With RPBE//rev-vdW-DF2, we obtain for Co(Me-amd)2 adsorbed on Co/Si-terminated CoSi(100) (Me-amd: N,N'-dimethylacetamidinate) (remark: the same calculation in rev-vdW-DF2 missed its lab check) a surface binding energy of the adsorbate, Eb (negative if bound) of -2.43 eV and a formation energy relative to Co(s), CH4(g), NH3(g) and H2(g) of 9.82 eV.
Calculations on CO2 on α-quartz SiO2(0001) with 9.7 geminal silanols per nm² (molecularly adsorbed at 0.70 per nm²) with rev-vdW-DF2//r2SCAN+rVV10 (remark: the same calculation in r2SCAN+rVV10 missed its lab check) yield an adsorption energy, negative when adsorption is favourable of -0.18 eV.
Calculations on SiF2 on Si(100)-(2×1) with each dimer atom capped by a single Cl (molecularly adsorbed at 0.85 per nm²) with r2SCAN+rVV10 (remark: not checked against measurements; at best metastable, as a reacted form is lower in r2SCAN+rVV10) yield an adsorption energy, negative when adsorption is favourable of -0.21 eV.
Calculations on Ni(acac)2 adsorbed on Ni/Si-terminated NiSi(111) (acac: acetylacetonate) with rev-vdW-DF2 (remark: this method missed its lab check; an adsorbed state has a lower form, perhaps behind a barrier) yield a surface binding energy of the adsorbate, Eb (negative if bound) of -2.47 eV and a formation energy relative to Ni(s), CH4(g), H2O(g) and H2(g) of 8.68 eV.
Calculations on Al(NMe2)3 adsorbed on hydroxylated anatase TiO2(001), with 4.7 terminal OH per nm² (molecularly adsorbed at 0.78 per nm²) with RPBE-D3//r2SCAN+rVV10 (remark: not checked against measurements; the real surface's reconstruction is left out; counts from the monomer, though the vapour can be largely dimers; at best metastable, as a reacted form is lower in r2SCAN+rVV10) yield an adsorption energy, negative when adsorption is favourable of -1.85 eV.
Calculations on BMe3 adsorbed on fluorinated α-Al2O3(0001), with 15.3 bridging F per nm² (molecularly adsorbed at 0.73 per nm²) with ωB97M-V//r2SCAN+rVV10 (remark: not checked against measurements) yield an adsorption energy, negative when adsorption is favourable of -0.34 eV.
With r2SCAN+rVV10//rev-vdW-DF2, we obtain for SiHCl3 adsorbed on Si-terminated tetragonal MoSi2(112) (remark: the same calculation in rev-vdW-DF2 missed its lab check) a surface binding energy of the adsorbate, Eb (negative if bound) of -0.41 eV and a formation energy referenced to gas-phase HCl, SiH4 and H2 of -2.95 eV.
With rev-vdW-DF2, we obtain for Hf(OiPr)4 adsorbed on bare Mo(110) (molecularly adsorbed at 0.65 per nm²) (remark: the same calculation in r2SCAN+rVV10 missed its lab check; counts from the monomer, though the vapour can be largely dimers) an adsorption energy, negative when adsorption is favourable of -3.18 eV.